First-principles data

An O atom (bonded to 3 Y at 2.15 to 2.18 Å; 5.2 Å into the amorphous Y2O3 from the interface) in a stack of amorphous SiO$_2$ capped with amorphous Y$_2$O$_3$ was studied in r2SCAN ΔSCF on HSE06 geometries (remark: atoms' shifts narrowly missed their lab check; one small model of the interface), where its E$_B$ − ⟨E$_B$⟩ for O 1s (average taken inside the amorphous Y$_2$O$_3$) equals -0.17 eV.
Within PBE0-D3(BJ)//ωB97X-D3(BJ), the gas-phase dissociative ionization e⁻ + IrO2(OH)2 → IrO(OH)2 + O⁺ + 2 e⁻ (remark: not checked against measurements) is found to have a thermochemical threshold E$_{th}$(0 K) of 16.97 eV.
Within HSE06 ΔSCF on r2SCAN+rVV10 geometries, a surface Al atom (bonded to 5 O; 0.7 Å below the adsorbate-free surface's top heavy atom) beside reacted AlEt3 (split into C2H5Al (on O) and 2 × C2H5 (on Al)) on clean α-Al$_2$O$_3$(0001) slab (adsorption density 0.73 nm⁻²) (remark: its lab check passed, but had no case like this; its calibration, in a metal, may not carry over; other products may be lower) is found to have an Al 2p3/2 core ionization energy (relative to the vacuum level of the surface with no adsorbate, calibrated using one experimental peak) of 78.59 eV.
the gas-phase dissociative ionization e⁻ + AlCl(NHtBu) → Al(NHtBu)⁺ + Cl + 2 e⁻ was studied in r2SCAN-D4//ωB97X-D3(BJ) (remark: not checked against measurements), where its thermochemical threshold E$_{th}$(0 K) equals 11.18 eV.
Within RPBE//r2SCAN+rVV10, the reaction GaCl2* + F* + SiCl4(g) → GaCl3* + SiFCl3(g) at a top Ga atom (originally bonded to 3 N and 3 F) on GaN(0001), with three F for every four top Ga atoms (1.40 nm^2 surface supercell) (remark: not checked against measurements; a state may be metastable; the polar slab has an unscreened field) is found to have a ΔE of ligand uptake of -0.64 eV.
Within r2SCAN on r2SCAN+rVV10 geometries, a Cl atom (in Cl3HMo; bonded to Mo; accepting 2 H bonds from O; one of 3 alike) of the adsorbed product of the step O-MoCl4* + AlHMe2 → O-MoHCl3* + AlMe2Cl (earlier: MoCl5 binds at O-H and loses Cl as HCl) on OH-terminated α-cristobalite SiO$_2$(101) bearing 4.9 single Si–OH groups per square nanometer (adsorption density 0.61 nm⁻²) (remark: the product may have lower forms) is found to have a Bader effective charge of chlorine in the ground state of -0.53 e, a Bader charge on Cl in the core-hole state, including the charge of the hole of 0.08 e, a gain in QTAIM electron population of the adsorbate due to the core hole (exaggerates the charge transfer) of 0.18 and a full span of initial-state Cl 2p3/2 XPS shifts within the set of like atoms (highest − lowest) of 0.06 eV.
an excess Ta atom in non-crystalline Ti$_{42}$C$_{17}$N$_{41}$ (starting positions at the largest voids, after relaxation, mean over sites) was studied in DFT-r2SCAN (remark: not checked against measurements; a learned potential made the glass), where its solution energy relative to bulk Ta equals -0.25 eV.
the H$_3$PO$_4$-assisted hydrolysis of the Si–Si bond in the silicon cluster model SiH$_2$(SiH$_3$)-SiH$_3$ in aqueous solution (microsolvated by 3 additional H2O, c(etchant) = 1 mol/L, direct path without an adduct) was studied in PBE0-D3(BJ)/SMD//B3LYP-D4 (remark: this method missed its lab check), where its ΔG of the reactant complex vs. separated reactants (25 °C) equals 24.9 kJ/mol, its activation free energy with respect to the isolated reactants at 25 °C (Si–Si scission with Si–O formation and 3 H transfers) equals 140.2 kJ/mol and its relative free energy of the product complex (PC) at 25 °C, with the sum of the isolated reactants set to zero equals -14.8 kJ/mol.
An O atom (bonded to 3 In; 3.48 Å from the defect) at an O vacancy (charge 0; the missing O was bonded to 3 In and 1 Ga; nearest metals In at 1.7 Å, Ga at 1.7 Å, In at 2.6 Å, In at 2.8 Å and In at 3.5 Å) in amorphous In-Ga-Zn oxide (In:Ga:Zn = 3:1:1) was studied in LAK on r2SCAN geometries (remark: such values missed their lab check; a learned potential made the glass), where its nuclear quadrupole coupling constant C_Q of ¹⁷O equals 5.36 MHz.
the fragmentation of gaseous MoCl$_3$(NH$_2$) into MoCl$_3$ and NH$_2$⁻ upon electron capture was studied in B2GP-PLYP-D3(BJ)//ωB97X-D3(BJ) (remark: not checked against measurements), where its thermochemical threshold E$_{th}$(0 K) equals 2.50 eV.
O trapped at a vacancy in cubic molybdenum in Im-3m (O coordinated by 5 Mo, vacancy formation energy included, O referenced to gas-phase O$_2$) was studied in DFT-r2SCAN (remark: not checked against measurements), where its energy of solution ΔE$_{sol}$ (ZPE not included) equals 0.14 eV and its ZPE-corrected solution energy equals 0.17 eV.
Within harmonic transition-state theory on r2SCAN+rVV10//rev-vdW-DF2, the elementary step Ti(NH$_2$)(HF)F$_2$* → Ti(NH$_2$)F$_2$* + HF* on TiN(100) with mixed N/Ti termination (remark: the same calculation in rev-vdW-DF2 missed its lab check on barriers; freeing the products takes more than this barrier; a reactant or product has no intact minimum) is found to have a log10(k$_f$/s⁻¹) at 200 °C of 10.2, a log10(k$_f$/s⁻¹) at 300 °C of 10.7 and a log10(k$_f$/s⁻¹) at 400 °C of 11.1.
An O atom (bonded to 2 In and 1 Zn; 2.96 Å from the defect) at interstitial H (charge -1; as H on metal; nearest metals Zn at 1.6 Å, In at 2.1 Å, Ga at 2.7 Å, In at 2.8 Å and In at 3.3 Å) in amorphous 2:2:1 indium-gallium-zinc oxide was studied in DFT-r2SCAN (remark: not checked against measurements; a learned potential made the glass; usually not the lowest form at this charge; includes a lasting rearrangement of the glass; without the cell's charged background, about 0.2 eV higher per unit of positive charge; with the core hole its sign may differ), where its initial-state O 1s core-level binding energy shift relative to the O average in the defect-free film equals -0.31 eV and its O 1s binding energy shift in the initial-state approximation, relative to the same atom without the defect equals -0.06 eV.
Within r2SCAN+rVV10, P42/nmc-phase HfO$_2$ whose cation sites are 12.5% Pr and whose O sites are 3.12% vacant, the vacancies compensating the dopant (no applied stress, one SQS realization with cell contents Hf$_{28}$Pr$_4$O$_{62}$) (remark: this method missed its lab check; the tetragonal cell is distorted, and is tetragonal only on average; the cell is held, and may deform if free) is found to have a mean static relative permittivity at constant strain of 50.4, a lowest principal static κ at fixed strain of 23.9, an intermediate principal static κ at fixed strain of 60.5 and a largest principal static relative permittivity ε^S of 66.9.
Within DFT-HSE06, O at an interstitial site in monoclinic arsenic(III) selenide in C2/m (remark: a further charge may be stable; a lower state may be missing; this method missed its lab check) is found to have a highest stable charge state of 0.00 e and a lowest charge state that is stable of -2 e.
Within transition-state theory with Eckart tunneling on PBE0-D3(BJ)//ωB97X-D3(BJ), SiH(CH$_3$)$_3$ + SiH$_4$ → CH$_3$SiH(CH$_3$)SiH$_3$ + CH$_4$ (silylation, gas phase) (remark: not checked against measurements) is found to have a log10(k$_∞$/cm³ molecule⁻¹ s⁻¹) at 100 °C of -52.9, a log10(k$_∞$/cm³ molecule⁻¹ s⁻¹) at 200 °C of -44.4, a log10(k$_∞$/cm³ molecule⁻¹ s⁻¹) at 300 °C of -38.8 and a log10(k$_∞$/cm³ molecule⁻¹ s⁻¹) at 400 °C of -34.8.